- zinc-blende magnesium selenide [F-43m, cubic]: r2SCAN G<sub>H</sub> 17.96 GPa, Hill Young's modulus E<sub>H</sub> 48.15 GPa, elastic tensor component C<sub>11</sub> 63.84 GPa, elastic tensor component C<sub>12</sub> 43.71 GPa, elastic tensor component C<sub>44</sub> 26.45 GPa, VRH Poisson's ratio 0.341
- Ti3GeN2 [P63/mmc], As substituting for N, 1 in 16: LDA mean density of states in a window of roughly ±0.4 eV centred on E<sub>F</sub> 0.493 states/eV per atom
- Ti<sub>2</sub>V<sub>6</sub>C<sub>4</sub>AsP<sub>3</sub> [Cm, monoclinic]: PET-OMat-S (machine-learned potential) shear sound speed (polycrystalline) 4.719 km s⁻¹, Debye temperature (elastic) 686.7 K
- Gd<sub>3</sub>CoAlS<sub>7</sub> [P6<sub>3</sub>, hexagonal], neutral antisite Co on the Gd sublattice (CoGd), 24-atom supercell: PBEsol total magnetization of the cell 37 Bohr magnetons, max. atomic spin moment m<sub>s</sub> 6.928 Bohr magnetons